First-principles data

Formula & Symmetry & Functional & DOS within ~0.2 eV of E$_F$ [states/eV per atom] & Fermi-surface average of v$_F$ [10⁵ m/s] & Voigt–Reuss–Hill shear modulus [GPa] & VRH Young's modulus [GPa] & Elastic stiffness constant C$_{11}$ [GPa] & Elastic stiffness constant C$_{12}$ [GPa] \\
\hline
MgZrRuRh & F-43m & DFT-PBEsol & 0.596 & 5.041 & 74.13 & 193.6 & 266.3 & 116.5 \\